## HI2K (I4/mcm)
r2SCAN meta-GGA results
volume: 35.0 Å³ per atom